Compound & System & Method & Remark & Solute binding energy relative to a substitutional site in bulk Ru, negative if bound [eV] \\
\hline
Mo at the [1-100](11-21) STGB in hcp Ru (tilt axis [1-100], boundary plane (11-21)) & on a Ru site at a distance of 0.7 Å from the grain boundary plane, 1 solute atom per 0.84 nm² of boundary & DFT-r2SCAN & this method missed its lab check & -0.16 \\